First-principles data

According to PBEsol, Si3CGe2 in P3m1 (at 4 GPa) has an electronic density of states near the Fermi level (within about 0.2 eV) of 0.166 states/eV per atom. According to TPSS, PtNiAl3 in P3m1 (at 12 GPa) has an electronic density of states near the Fermi level (within about 0.2 eV) of 0.203 states/eV per atom. At the rev-vdW-DF2 level, InGa3N3Sb in P3m1 (-0.5% equibiaxial strain in (0001)) shows an electronic density of states near the Fermi level (within about 0.2 eV) of 0.130 states/eV per atom, an E_strain of 0.804 meV per atom and a mean in-plane stress (negative in compression) of -1.505 GPa. At the LDA level, IrNiGeSi in Pm shows an electronic density of states near the Fermi level (within about 0.2 eV) of 0.356 states/eV per atom.